DFT results

[r2SCAN+rVV10] α-cristobalite SiO₂(101) with a single-silanol density of 4.9 nm⁻², band of the Si-O stretch of OH bonded to Si (mixed with the bend of OH bonded to Si; the lower in wavenumber of 2 such; one mode per cell) at the reacting site after the step O-MoCl4* + BEt3 → O-MoEtCl3* + BEt2Cl (earlier: MoCl5 binds at O-H and loses Cl as HCl), simulation cell of 1.6 nm² (remark: such values missed their lab check in r2SCAN+rVV10; the product may have lower forms): harmonic wavenumber = 897 cm-1